We ran SevenNet-l3i5 (machine-learned potential) on La2RuAlO6 (lanthanum ruthenium aluminum oxide) (R-3) and found that its cell volume per atom is 12 Å3/atom.
When RuPtS4 (Cmmm) is calculated with PET-OMat-S (machine-learned potential), the lowest optical-branch frequency at the BZ center (negative for an imaginary mode) is -143.0 cm-1.
When In2O2ClBr (Pmm2) ([100], [001] shear strain component = +2.25%) is calculated with GW (G0W0 from PBE), the theoretical bandgap is 3.6 eV.
We ran DFT-PBE on LaTi2NbO7 (lanthanum titanium niobium oxide) (Cmcm) and found that its theoretical density is 5.273 g/cm³, its mean nearest-neighbor separation is 1.978 Å, its cell parameter a is 10.38 Å, its lattice parameter b is 7.107 Å, its c lattice constant is 7.501 Å and its average Ti-site bond length (7 nearest neighbors) is 2.286 Å.
When PbSiGe2 (R3m) is calculated with PET-OMAD-S (machine-learned potential), the ΔH_f is 0.2 eV per atom.
When AgCuAl6 (P4/mmm) (+1.6% biaxial strain in the (001) plane) is calculated with DFT (LDA), the cell parameter a is 5.652 Å, the c lattice constant is 3.890 Å, the theoretical density is 4.453 g/cm³, the mean nearest-neighbor separation is 2.758 Å, the shortest center-to-vertex distance in the Cu coordination polyhedron is 2.740 Å and the maximum first-shell Cu–neighbour separation r_max is 2.826 Å.
We ran DFT (r2SCAN) on BaCaHf2O6 (barium calcium hafnium oxide) (P4/mmm) and found that its CBM effective mass is 0.49 m_e.
We ran DFT-PBEsol on the Y-Ga compound YGa3 (Pm-3m) (same cell size and shape as YAl3) and found that its near-Fermi-level density of states (DOS, window half-width ≈ 0.2 eV) is 0.399 states/eV per atom and its average v_F is 7.695 10⁵ m/s.
We ran hybrid DFT (HSE06) on In4Se3S (R3m) (under biaxial strain of -2.4% in the (0001) plane, other dimensions fixed) and found that its theoretical bandgap is 1.1 eV.
When the W-Al compound W3Al (Pm-3n) is calculated with DFT-PBEsol, the bulk modulus B_0 is 268 GPa.
We ran HSE06@PBE on HfSiC2 (R3m) (+2.25% biaxial strain in the (0001) plane, other dimensions held) and found that its theoretical E_g^dir is 2.217 eV.
We ran optB88-vdW on LiPO3 (R3m) and found that its hole effective mass (harmonic mean over directions) is 1.931 m_e.
When LiAgClBr (P3m1) (under biaxial strain of +2% in the (10-10) plane) is calculated with DFT-PBE, the c lattice constant is 7.112 Å, the theoretical density is 3.568 g/cm³, the mean nearest-neighbor separation is 2.536 Å, the shortest center-to-vertex distance in the Li coordination polyhedron is 2.474 Å, the maximum first-shell Li–neighbour separation r_max is 2.611 Å and the out-of-plane strain ε_⊥ for the (10-10) orientation is -2.619 %.
When Cs4BiTaCl12 (cesium bismuth tantalum chloride) (R-3m) is calculated with WC, the cell volume per atom is 30 Å3/atom.
We ran LAK on Sc2InAlN4 (scandium indium aluminum nitride) (R3m) and found that its theoretical E_g^dir is 2.275 eV.
When Co2ZrSi2 (cobalt zirconium silicide) (I4/mmm) is calculated with SevenNet-0 (machine-learned potential), the lowest optical-branch frequency at the BZ center (negative for an imaginary mode) is 132.9 cm-1.